First-principles data

PBEsol gives HfN$_3$V$_2$ (I4/mmm, tetragonal) a ΔH$_f$ of -1.41 eV per atom.

MACE-MPA-0 (machine-learned potential) gives layered perovskite LaLiNb$_2$O$_7$ (I$\bar{4}$m2, tetragonal) a ΔH$_f$ of -2.91 eV per atom.

PBE predicts that NiPZr$_4$ (P4/mcc, tetragonal) has a cell length a of 6.480 angstrom and a unit-cell parameter c of 5.306 angstrom.

PET-OMAD-S (machine-learned potential) predicts that wurtzite SiGe (P63mc) has an average volume per atom of 21.2 A^3/atom.

GW (G0W0 from PBEsol) gives rock-salt NaCl (Fm-3m) (on the lattice of AgCl) a theoretical E$_g$ of 8.40 eV. As measured, unstrained NaCl (Fm-3m) has a band gap of 8.6 eV (298 K).

r2SCAN+rVV10 predicts that sulvanite-type Cu$_3$S$_4$Ta (P$\bar{4}$3m, cubic) (using the Cu$_3$TaSe$_4$ cell parameters) has a bulk elastic modulus of 30 GPa.

PBEsol gives CuGd$_2$O$_4$ (I4/mmm, tetragonal) (-0.5% [110] uniaxial strain) (remark: doubtful) an average DOS within approximately ±0.2 eV of the Fermi level of 0.108 states/eV per atom and a spin polarization near E$_F$ of 9.76 %.

PET-OMAD-S (machine-learned potential) gives a sheet of MoReTe4 (+2.4% uniaxial strain along a shortest lattice vector) a strain energy per atom of 4.230 meV per atom and a σ$_{2D}$ (uniaxial, tensile positive) of 1.659 N/m.

r2SCAN predicts that SbSe$_4$V (P$\bar{6}$m2, hexagonal) (+1% [11$\bar{2}$0] uniaxial strain) has an average DOS within approximately ±0.2 eV of the Fermi level of 0.335 states/eV per atom, a spin polarization near E$_F$ of 22.68 % and a maximum spin magnetic moment on a single atom of 1.250 Bohr magnetons.

PET-MAD-S 1.6 (machine-learned potential) predicts that PbSn$_4$Te$_5$ (I4/mmm, tetragonal) has a ΔH$_f$ of -0.33 eV per atom.

LDA gives Mo$_3$S$_8$Sn (P$\bar{6}$m2, hexagonal) an average DOS within approximately ±0.4 eV of the Fermi level of 0.095 states/eV per atom.

PBE+U gives Ba$_2$FeO$_6$Re (I4/mmm, tetragonal) an average volume per atom of 13.8 A^3/atom.

r2SCAN+rVV10 gives GeS$_3$Se$_5$Sn$_3$ (P3m1, trigonal) an electron effective mass of 0.49 m0.

PBE gives HfO$_8$Zr$_3$ (P$\bar{4}$m2, tetragonal) (+2.4% [110] uniaxial strain) an electron effective mass of 0.86 m0.

HSE06@PBE gives GeO$_7$SiY$_2$ (Cm, monoclinic) (+0.75% equibiaxial strain in (010)) a theoretical E$_g$ of 6.11 eV.

RPBE predicts that O$_4$TaTi (P$\bar{4}$m2, tetragonal) (P = 4 GPa) has a magnetization M of 0.15 μ_B/atom.